Simulation summary

| compound | symmetry | system | theory | result |
|---|---|---|---|---|
| Ca2HfS4 | Cmmm | (010) surface, ending in S over 2 Ca, from the bulk band edges | HSE06 hybrid DFT | ionization potential 5.76 eV |
| AlCa$_3$N$_3$ | P2$_1$/c, #14 | antisite Al on the N sublattice (Al$_\text{N}$), site 4e at 0.34 0.07 0.68, in the growth that favours it most | r2SCAN with HSE06 band edges | formation energy with Fermi level in mid gap 5.79 eV |
| (Fe$_{0.625}$Ga$_{0.375}$)$_2$O$_3$ | R$\bar{3}$c, #167 | chemically disordered alloy | r2SCAN+U | mixing energy 18.2 meV/atom; interaction parameter 0.195 eV per shared site; density 5.66 g/cm³; volume above Vegard's law 0.4 % |
| Ag$_{0.367}$Cu$_{0.633}$AlO$_2$ | R$\bar{3}$m, #166 | chemically disordered alloy | r2SCAN meta-GGA | volume 10.3 Å³ per atom |